{"formula": "Zr₂SnC MAX phase", "xc": "PET-OMat-S (machine-learned potential)", "formation energy [eV per atom]": -0.84}